[Cu(CH4N2O)(H2O)2]⁺(aq), distorted T-shaped, singlet, ligand bound by 1 carbonyl O; ligand, in any protonation state: urea / ωB97M-V/SMD//B3LYP-D4 with no outer waters / HOMO energy -8.879 eV / LUMO energy level (E_LUMO, potentially a diffuse state) 0.475 eV / solvation energy from a continuum solvent model -269.4 kJ mol⁻¹ / dipole moment about the center of mass 5.22 D
a regular Si-O bond near the interface of SiO2 on Si(001), 0.7 Å into the amorphous SiO2 from interface 1, total charge 0, reaction: among the atoms of Si-O + H2O, a step that breaks O-H and forms Si-O and O-H / r²SCAN+rVV10 (remark: one path at one site in one model; a more direct path may be much lower; the reactants have a lower arrangement; not checked against measurements) / forward reaction barrier 1.12 eV
clean Al(111) surface, C atom (in C2H5Zn; bonded to 2 H, C and Zn) of reacted ZnEt2 (split into C2H5Zn (on Al) and C2H5 (on Al)), areal coverage of 0.91 per square nanometer / PBEsol ΔSCF on r²SCAN+rVV10 geometries (remark: its lab check passed, but had no case like this; other products may be lower) / C 1s core-level binding energy (CLBE, Fermi-level reference, aligned to one measured peak) 283.52 eV
gas-phase reaction In(NEtMe)3 + HF → InF(NEtMe)2 + HNEtMe / ωB97M(2)//PBE0-D3(BJ) (remark: not checked against measurements) / 298 K reaction enthalpy -69.5 kJ mol⁻¹
aqueous half-reaction [MoOF5(OH)]²⁻ + e⁻ ⇌ [MoOF5(OH)]³⁻ / ωB97M-V/SMD//B3LYP-D4 with 12 explicit outer waters (remark: the method's mean absolute error on like measurements is 0.19 V) / E° vs SHE -0.16 V
am-InGaZnO4, O atom (bonded to 1 In and 3 Ga; 2.62 Å from the defect) at an O vacancy holding two H (charge +2; as one H on metal and a hydroxyl; the missing O was bonded to 2 In, 1 Ga and 1 Zn; nearest metals In at 2.0 Å, Zn at 2.1 Å, Ga at 2.3 Å, In at 2.8 Å and Zn at 3.2 Å) / LAK on r²SCAN geometries (remark: such values missed their lab check; a learned potential made the glass) / ¹⁷O quadrupole coupling C_Q (eQV_zz/h) 2.49 MHz
O interstitial at the asymmetric Σ75 (3 -4 0)/(2 -11 10) GB (θ = 52.2°) in CsCl-structured RuAl, MLIP stability rank 16/127 (rank 1 most stable), solute coverage 0.75 atoms/nm² / LAK + Landauer transport (remark: the same calculation in r2SCAN missed its lab check on pure metals' clean boundaries) / increase in resistance-area product over the clean boundary 0.051 fΩ m² / area-normalized resistance 1.46 fΩ m² / electron reflection coefficient R (mean), (3 -4 0) side incidence 66.4 % / electron reflection coefficient R (mean), (2 -11 10) side incidence 66.6 % / Landauer G/A 0.4542 ×10¹⁵ S/m²
Cu2O(100) with 5.6 bridging OH per nm² (a model of copper's native oxide), reaction O-H* + Ru(EtCp)(NC4H4) → O-Ru(NC4H4)* + EtCpH (Ru(EtCp)(NC4H4) = (ethylcyclopentadienyl)(pyrrolyl)ruthenium), 1.43 nm² cell / optB88-vdW//r²SCAN+rVV10 (remark: r2SCAN+rVV10 missed its lab check on barriers; a lower path may exist) / transition-state energy relative to the adsorbed state 2.03 eV / transition-state energy relative to the separated reactants 0.81 eV
In-Ga-O in the amorphous phase (In:Ga at. ratio 1:5), Ga atom (bonded to 4 O; 3.23 Å from the defect) at an O vacancy holding one H (charge +1; as H on metal; the missing O was bonded to 3 Ga; nearest metals Ga at 1.8 Å, Ga at 2.2 Å, Ga at 2.3 Å, Ga at 2.8 Å and Ga at 3.4 Å) / HSE06 on r²SCAN geometries (remark: such values missed their lab check; a learned potential made the glass) / NQCC C_Q for Ga-71 19.2 MHz
In-Ga-Zn oxide (amorphous, 1:4:1 metal atomic ratio), O atom (bonded to 2 In and 2 Ga; 3.81 Å from the defect) at an O vacancy holding one H (charge +1; as H on metal; the missing O was bonded to 1 In and 2 Ga; nearest metals Ga at 1.7 Å, Ga at 1.9 Å, In at 2.2 Å, Ga at 3.4 Å and In at 3.4 Å) / HSE06 on r²SCAN geometries (remark: such values missed their lab check; a learned potential made the glass) / ¹⁷O quadrupole coupling C_Q (eQV_zz/h) 2.15 MHz
decomposition of adsorbed CH3OH to adsorbed CH3 and adsorbed OH on the Ru(0001) surface / harmonic transition-state theory on rev-vdW-DF2 (remark: this method missed its lab check on barriers) / log₁₀ of the forward rate constant kf (s⁻¹) at 200 °C -3.3 / log₁₀ of the forward rate constant kf (s⁻¹) at 300 °C -0.3 / log₁₀ of the forward rate constant kf (s⁻¹) at 400 °C 1.8 / 300 °C reverse rate constant per site at unit coverages, log10(k/s⁻¹) -9.2 / common logarithm of the reaction probability per molecule striking the surface from the gas at 300 °C -10.2
an isolated pair of neutral Li and Hf atoms, lowest electronic state found, spin-unrestricted / scalar-relativistic r²SCAN / net unpaired electron count at an internuclear distance of 0.125 Å 5 / net unpaired electron count at an internuclear distance of 0.15 Å 5 / net unpaired electron count at an internuclear distance of 0.2 Å 5 / net unpaired electron count at an internuclear distance of 0.25 Å 5 / net unpaired electron count at an internuclear distance of 0.3 Å 5 / net unpaired electron count at an internuclear distance of 0.35 Å 3
amorphous SiO2 with 4.1 OH per nm², reaction O-[C3H9Si]* + InCp → O-In* + [C3H9Si]C5H5 (InCp = (cyclopentadienyl)indium) at a full inhibitor layer of (dimethylamino)trimethylsilane (bound by SiMe3(NMe2) + H* → SiC3H9* + C2H7N; 2.8 per nm²), less one molecule per cell,, 1.45 nm² cell / ωB97M-V//r²SCAN+rVV10 (remark: not checked against measurements; one patch of a glass that a learned potential made; the slab has a lower form) / transition-state energy relative to the separated reactants 2.06 eV / transition-state energy relative to the adsorbed state 2.73 eV / reaction energy with the products still adsorbed, referenced to the separated reactants 0.54 eV / overall reaction energy, separated reactants to separated products 1.41 eV
B20 CoSi, Ga_Co defect / GGA-PBEsol (remark: not checked against measurements) / algebraically smallest eigenvalue of Pij, the elastic dipole tensor (positive if the crystal expands) 9.8 eV / second-largest principal component of the elastic dipole tensor (positive if the defect expands the lattice) 9.8 eV / elastic dipole tensor, max. principal value (> 0 for expansion) 13.4 eV
clean W(100) surface, one impact of a neutral 8 eV He atom, θ = 0° from the surface normal, impact parameter b = 0.70 Å (W, top layer) and 1.57 Å (W, depth 1.5 Å), T_slab = 0 K, depth = 0 at the topmost host atom, negative above / r²SCAN molecular dynamics (remark: one trajectory, not a mean) / total kinetic energy of the slab atoms after 0.7 fs 0.00 eV / total kinetic energy of the slab atoms after 4 fs 0.00 eV / total kinetic energy of the slab atoms after 7.3 fs 0.00 eV / total kinetic energy of the slab atoms after 10.7 fs 0.00 eV / total kinetic energy of the slab atoms after 13.8 fs 0.07 eV / total kinetic energy of the slab atoms after 15.9 fs 0.24 eV
wurtzite Al0.67Sc0.33N(0001) film sandwiched between two Pt(111) electrodes under short-circuit boundary conditions, 8 cation planes thick, ordered alloy with zigzag chains of the rarer cation, at +2% biaxial strain, fcc Pt strained to fit the film, abrupt single-domain model / r²SCAN+rVV10 (remark: not checked against measurements) / algebraically smaller principal strain of the electrode made commensurate with the film (compression negative) 3.3 % / maximum in-plane principal strain applied to the electrode to match the film (positive for tension) 3.8 %
bimolecular oxidative-addition reaction between IrCl3(g) and SiH4(g) producing IrH(SiH3)Cl3(g) / r²SCAN-D4//ωB97X-D3(BJ) (remark: the same calculation in ωB97M-V missed its lab check on transition metals' reaction enthalpies; a ground state's spin is unsure; a species has a lower, rearranged form; strong spin-orbit coupling is left out) / ΔHr(T = 298 K) -100.8 kJ mol⁻¹
vacancy-compensated Sm-doped Pca2₁ ZrO2, Sm on 6.25% of cation sites and vacancies on 1.56% of O sites, σ = 0, Zr30Sm2O63 SQS (one configuration), lowest path found for P reversal of 32 f.u., no constraint on the path / HSE06 on r²SCAN+rVV10 geometries (remark: 4f levels left out) / calculated electronic band gap (at the transition state) 5.08 eV
bare Si(001)-2×1 surface, reaction SiH2Cl2(g) → SiHCl2* + H* (dissociative adsorption; SiHCl2 goes to the P atom and H to the Si atom) at the two atoms of one dimer (bare Si and bare P), 2.36 nm² supercell / r²SCAN+rVV10 (remark: this method missed its lab check on barriers; a lower path may exist) / forward reaction barrier from the adsorbed state 0.57 eV / transition-state energy relative to the separated reactants 0.11 eV / backward reaction barrier 1.65 eV / overall kinetic barrier (largest cumulative energy climb between any state and a later one) 0.57 eV
atomic Br adsorbed on Si-terminated ZrSi2(021) (axes c < a < b) / r²SCAN+rVV10//rev-vdW-DF2 (remark: the same calculation in rev-vdW-DF2 missed its lab check) / energy of adsorption (negative = exothermic) -3.60 eV / E_form using HBr gas and H2 gas as references -1.91 eV
amorphous SiO2 film on a β-Ga2O3(010) substrate, O atom (bonded to 1 Si at 1.59 Å and 1 Ga at 1.82 Å with an angle of 157°; 1.0 Å into the β-Ga2O3 from the interface) in a stack / HSE06 ΔSCF (remark: atoms' shifts narrowly missed their lab check; one small model of the interface) / O 1s binding energy shift with respect to the average peak position within the β-Ga2O3 -0.87 eV
CO2/(2×2)-O/Ir(111) with a quarter monolayer of fcc-site O, molecular adsorption, coverage 0.98 nm⁻² / r²SCAN+rVV10 / shortest O-Ir bond length between adsorbate and surface 2.65 Å / largest adsorption-induced change in C-O bond length 0.009 Å
In-Zn-O in the amorphous phase (In:Zn at. ratio 1:1), O atom (bonded to 4 In; 2.77 Å from the defect) at interstitial H (charge -1; as H on metal; nearest metals In at 1.7 Å, In at 1.9 Å, In at 2.7 Å, In at 2.8 Å and In at 3.4 Å) / r2SCAN meta-GGA (remark: such values missed their lab check; a learned potential made the glass; usually not the lowest form at this charge) / ¹⁷O quadrupole coupling C_Q (eQV_zz/h) 2.02 MHz / η (EFG) 0.52
WBr3 on Si-terminated tetragonal WSi2(112) / r²SCAN+rVV10//rev-vdW-DF2 (remark: the same calculation in rev-vdW-DF2 missed its lab check) / energy of adsorption (negative = exothermic) -5.68 eV / E_form (ref. W(s), HBr(g), H2(g)) -4.12 eV
monoclinic (P21/c) ZrO2 with Sr on 3.12% of the cation sites and W on 3.12% of the cation sites, stress-free, one quasi-random Zr30SrWO64 cell / r2SCAN meta-GGA (remark: not checked against measurements) / shortest pseudocubic lattice parameter 5.165 Å / intermediate pseudo-cubic cell parameter 5.237 Å / longest cell edge in the pseudocubic setting 5.330 Å
single layer of 2H-WTe2 in vacuum with two adjacent tellurium atoms missing from the same plane / r²SCAN+rVV10 (remark: such values missed their lab check) / charge-state transition level (1-/2-) referenced to the VBM 1.22 eV / charge-state transition level (1-/2-) under the CBM -0.05 eV / ε(-1/-2) vs. vacuum -3.65 eV
a free-standing (-111) film of 5 cation layers cut from monoclinic (P21/c) Hf0.5Zr0.5O2, Hf and Zr in alternate planes, with 1 H2O taken up on each face per 44 Å² cell / r²SCAN+rVV10 (remark: not checked against measurements; sensitive to the arrangement of H; the k-mesh can miss a band edge) / depth of the valence band maximum below the higher of the two surface vacuum levels 6.99 eV / depth of the valence band maximum below the lower of the two surface vacuum levels 6.43 eV / depth of the conduction band minimum below the higher of the two surface vacuum levels 2.66 eV / electron affinity (E_vac − EC), lower-E_vac surface 2.09 eV / calculated electronic band gap (counting any surface states) 4.33 eV
loss of F⁻ from CrOF on gas-phase electron attachment to leave neutral CrO / ωB97M-V//ωB97X-D3(BJ) (remark: not checked against measurements) / thermodynamic energy threshold E_thr at 0 K 2.26 eV
a free-standing (111) film of 5 cation layers cut from monoclinic (P21/c) HfO2, with 2 × (O replaced by 2 F) on each face per 49 Å² cell / r²SCAN+rVV10 (remark: not checked against measurements) / average bond length of 4-fold coordinated surface O 2.18 Å / mean QTAIM charge of surface O with 4 nearest-neighbour cations -1.34 e
In-Ga-Zn oxide (amorphous, 10:1:1 metal atomic ratio), O atom (bonded to 2 In and 1 Ga at 1.92 to 2.13 Å), quenched structure 2, no defects / LAK on r²SCAN geometries (remark: such values missed their lab check; a learned potential made the glass) / ¹⁷O quadrupole coupling C_Q (eQV_zz/h) 4.54 MHz
clean α-Al2O3(0001), F atom (bonded to W, and to Al of the surface; F-W 2.09 Å, F-surface Al 1.80 Å) of intact adsorbed WF6, areal coverage of 0.73 per square nanometer / PBEsol ΔSCF on r²SCAN+rVV10 geometries (remark: its lab check passed, but had no case like this; partly dissociated, with a bond stretched by over 18%; at best metastable, as a reacted form is lower; a bond of the surface opens) / F 1s core-electron binding energy (CEBE) from the adsorbate-free substrate's vacuum level on a scale anchored to one measured line 691.58 eV
aqueous [CdF3(OH)]²⁻, tetrahedral, singlet / ωB97M-V/SMD//B3LYP-D4 with no outer waters / bond order between cadmium and fluorine from Wiberg analysis 0.14 / Wiberg index for the cadmium–hydroxide bond 0.24